| crystal | system | method | remark | isotropic static electronic polarizability [Å³] |
|---|---|---|---|---|
| gaseous HfCl2 | name: hafnium dichloride | ωB97M-V without VV10//ωB97X-D3(BJ) | not checked against measurements | 12.6 |
| gaseous B(SiMe3)Cl2 | name: dichloro(trimethylsilyl)borane | ωB97M-V without VV10//ωB97X-D3(BJ) | not checked against measurements | 15.8 |
| gaseous SnCl2(NH3) | name: amminedichlorotin | ωB97M-V without VV10//ωB97X-D3(BJ) | not checked against measurements | 12.6 |
| gaseous RuBr2(CO)3 | name: dibromotricarbonylruthenium | ωB97M-V without VV10//ωB97X-D3(BJ) | not checked against measurements | 18.9 |
| gaseous MoCpBr2 | name: dibromo(cyclopentadienyl)molybdenum | ωB97M-V without VV10//ωB97X-D3(BJ) | not checked against measurements | 20.3 |
| gaseous AuCl(C2H4) | name: chloro(ethylene)gold | ωB97M-V without VV10//ωB97X-D3(BJ) | not checked against measurements | 10.7 |
| gaseous CoF2(NH2) | name: amidodifluorocobalt | ωB97M-V without VV10//ωB97X-D3(BJ) | not checked against measurements | 6.97 |
| gaseous SnCl2(C2H4) | name: dichloro(ethylene)tin | ωB97M-V without VV10//ωB97X-D3(BJ) | not checked against measurements | 14.6 |
| gaseous ZnEtF | name: ethylfluorozinc | ωB97M-V without VV10//ωB97X-D3(BJ) | not checked against measurements | 7.31 |
| gaseous AlCl2(NSi2H6) | name: dichloro(disilylamido)aluminium | ωB97M-V without VV10//ωB97X-D3(BJ) | not checked against measurements | 16.0 |
| gaseous Mn(allyl)2 | name: bis(allyl)manganese | ωB97M-V without VV10//ωB97X-D3(BJ) | not checked against measurements; a ground state's spin is unsure | 15.7 |
| gaseous SnBr2I | name: dibromoiodotin | ωB97M-V without VV10//ωB97X-D3(BJ) | not checked against measurements | 18.8 |
| gaseous InH2 | name: indium dihydride | ωB97M-V without VV10//ωB97X-D3(BJ) | not checked against measurements | 7.30 |
| gaseous SCl | name: sulfur monochloride | ωB97M-V without VV10//ωB97X-D3(BJ) | not checked against measurements | 5.36 |
| gaseous TaO(NH2) | name: amidooxotantalum | ωB97M-V without VV10//ωB97X-D3(BJ) | not checked against measurements; spin-contaminated | 11.8 |
| gaseous AlOF | name: fluorooxoaluminium | ωB97M-V without VV10//ωB97X-D3(BJ) | not checked against measurements | 4.49 |